DFT results

## dmbd adsorbed on Al-terminated RuAl(100), dmbd: 2,3-dimethylbutadiene
rev-vdW-DF2 results
remark: this method missed its lab check
adsorption energy E_ads (negative = bound): -2.01 eV
formation energy relative to CH4(g) and H2(g): 3.80 eV

## chlorine–cesium neutral-atom pair in isolation, lowest electronic state found, spin-unrestricted
scalar-relativistic CCSD(T) results
remark: unlike r2SCAN's
number of excess majority-spin electrons at a distance of 1.3 Å: 0.00